According to a constant relaxation time in r2SCAN, K₂CuP in Cmcm, No. 63 (temperature: 300, doping: 20) has a Seebeck coefficient with 10²⁰ electrons per cm³ at 300 K from the bands alone of -73 μV/K and a Seebeck coefficient with 10²⁰ holes per cm³ at 300 K from the bands alone of 247 μV/K.

According to a constant relaxation time in r2SCAN with spin-orbit coupling, NaAl₃P₂Se₂ in P4̄m2, No. 115 (temperature: 300, doping: 20) has a Seebeck coefficient with 10²⁰ electrons per cm³ at 300 K from the bands alone of -68 μV/K and a Seebeck coefficient with 10²⁰ holes per cm³ at 300 K from the bands alone of 336 μV/K.

According to a constant relaxation time in r2SCAN with spin-orbit coupling, half-Heusler TiPdSn (temperature: 300, doping: 20) has a Seebeck coefficient with 10²⁰ electrons per cm³ at 300 K from the bands alone of -210 μV/K and a Seebeck coefficient with 10²⁰ holes per cm³ at 300 K from the bands alone of 246 μV/K.

At the Boltzmann transport at a constant relaxation time (r2SCAN's bands fitted to HSE06's, with spin-orbit coupling) level, Ag₃AsO₄ in P4̄3n, No. 218 (temperature: 300, bands: hse06, doping: 20) shows a Seebeck coefficient with 10²⁰ electrons per cm³ at 300 K from the bands alone of -47 μV/K, a conductivity mass with 10²⁰ electrons per cm³ at 300 K of 0.36 mₑ, a complexity factor with 10²⁰ electrons per cm³ at 300 K of 0.9, a peak power factor with electrons at 300 K for 10 fs of 2.3 μW/(cm K²), a peak power factor with electrons at 300 K for 10 fs along the best axis of 2.3 μW/(cm K²) and a ratio of the best axis's peak power factor with electrons at 300 K to the worst axis's at that doping of 1.0.